DFT results

- 2H-WSe$_{2}$, F substitutional on Se (F$_\text{Se}$): DFT-HSE06 nearest-neighbour F–W distance, charge state 0 2.15 Å, distance of the F atom from the lattice site, charge 0 0.50 Å, nearest-neighbour F–W distance, charge state -1 2.18 Å, distance of the F atom from the lattice site, charge -1 0.57 Å